{"compound": "niobium at the Σ5 (310)[001] symmetric tilt grain boundary in fcc iridium", "system": "substituting for Ir 0.6 Å from the boundary plane, one solute atom per 0.94 nm²", "method": "DFT (r2SCAN)", "remark": "this method missed its lab check", "E_seg relative to a substitutional site in bulk Ir (negative if bound) [eV]": 0.48}